First-principles data

1. alpha-GaN, Fe(Ga)–H(i), charge 0, spin 2, about Cs symmetry, nucleus: Ga with 4 N at 1.93 to 1.95 Å, 3.24 Å from the atom with the most spin, mean of 2 alike: HSE06 (remark: the isotropic part lacks core polarization) isotropic ⁶⁹Ga hyperfine coupling a 13.5 MHz, axial ⁶⁹Ga hyperfine coupling b (A∥ = a + 2b) 1.21 MHz